Calculated properties

crystal & symmetry & system & functional & remark & result \\
\hline
β-SiC & - & cobalt atom occupying a carbon lattice site, defect charge +1, off-center Co resembling an interstitial next to a vacancy, scattering by free carriers excluded, 1e20 defects per cm³ & HSE06 (partly with r2SCAN force constants) + T-matrix and Boltzmann transport & the same calculation in r2SCAN missed its lab check on dopants that give free carriers; from a small supercell, whose images affect the defect strongly; rough, as a distortion around the defect is nearly unstable & average phonon-defect scattering rate at 2 THz due to the mass difference only 0.20 ns⁻¹; average phonon-defect scattering rate at 3 THz due to the mass difference only 1.3 ns⁻¹; average phonon-defect scattering rate at 4 THz due to the mass difference only 5.5 ns⁻¹; average phonon-defect scattering rate at 6 THz due to the mass difference only 77 ns⁻¹; average phonon-defect scattering rate at 8 THz due to the mass difference only 120 ns⁻¹; average phonon-defect scattering rate at 12 THz due to the mass difference only 48 ns⁻¹ \\
monoclinic Ga2O3 & - & carbon atom occupying a gallium lattice site, tetrahedral Ga site, +1 charge state, off-center C, free-carrier scattering neglected, defect concentration 1 × 10²⁰ cm⁻³ & PBEsol (partly with r2SCAN force constants) + T-matrix and Boltzmann transport & the same calculation in r2SCAN missed its lab check on dopants that give free carriers & average phonon-defect scattering rate at 1.5 THz due to the mass difference only 0.29 ns⁻¹; average phonon-defect scattering rate at 2 THz due to the mass difference only 1.1 ns⁻¹; average phonon-defect scattering rate at 3 THz due to the mass difference only 5.0 ns⁻¹; average phonon-defect scattering rate at 4 THz due to the mass difference only 19 ns⁻¹; average phonon-defect scattering rate at 6 THz due to the mass difference only 46 ns⁻¹ \\
zinc blende Ge0.5Si0.5 & - & bromine atom occupying a germanium lattice site, ordered structure, +1 charge state, defect concentration 1×10²⁰ cm⁻³, electron-phonon scattering neglected & r2SCAN + T-matrix and Boltzmann transport & this method missed its lab check on dopants that give free carriers; rough, as its electronic state depends on the k-points; the real, disordered material conducts heat much less well; rough, as an atom is too loosely held to be harmonic & average phonon-defect scattering rate at 0.5 THz due to the mass difference only 9.8e-05 ns⁻¹; average phonon-defect scattering rate at 1 THz due to the mass difference only 0.0017 ns⁻¹; average phonon-defect scattering rate at 1.5 THz due to the mass difference only 0.010 ns⁻¹; average phonon-defect scattering rate at 2 THz due to the mass difference only 0.048 ns⁻¹; average phonon-defect scattering rate at 3 THz due to the mass difference only 0.78 ns⁻¹; average phonon-defect scattering rate at 4 THz due to the mass difference only 0.93 ns⁻¹ \\
GaAs & - & phosphorus atom occupying a gallium lattice site, neutral charge state, defect density 1×10²⁰ cm⁻³ & PBEsol (partly with r2SCAN force constants) + T-matrix and Boltzmann transport & the same calculation in r2SCAN missed its lab check; from a small supercell, whose images affect the defect strongly; the force constants are rough & average phonon-defect scattering rate at 0.5 THz due to the mass difference only 0.0041 ns⁻¹; average phonon-defect scattering rate at 1 THz due to the mass difference only 0.078 ns⁻¹; average phonon-defect scattering rate at 1.5 THz due to the mass difference only 0.61 ns⁻¹; average phonon-defect scattering rate at 2 THz due to the mass difference only 3.9 ns⁻¹; average phonon-defect scattering rate at 3 THz due to the mass difference only 22 ns⁻¹; average phonon-defect scattering rate at 4 THz due to the mass difference only 3.2 ns⁻¹ \\
ZnInGaO4 & #160 & sodium atom occupying an indium lattice site, ordered structure, -2 charge state, defect concentration 1×10²⁰ cm⁻³, electron-phonon scattering neglected & HSE06 (partly with r2SCAN force constants) + T-matrix and Boltzmann transport & the same calculation in r2SCAN missed its lab check on dopants that give free carriers; the change in the bonds probably reaches beyond the atoms calculated; the real, disordered material conducts heat much less well & average phonon-defect scattering rate at 0.5 THz due to the mass difference only 0.0090 ns⁻¹; average phonon-defect scattering rate at 1 THz due to the mass difference only 0.13 ns⁻¹; average phonon-defect scattering rate at 1.5 THz due to the mass difference only 0.66 ns⁻¹; average phonon-defect scattering rate at 2 THz due to the mass difference only 1.6 ns⁻¹; average phonon-defect scattering rate at 3 THz due to the mass difference only 12 ns⁻¹; average phonon-defect scattering rate at 4 THz due to the mass difference only 27 ns⁻¹ \\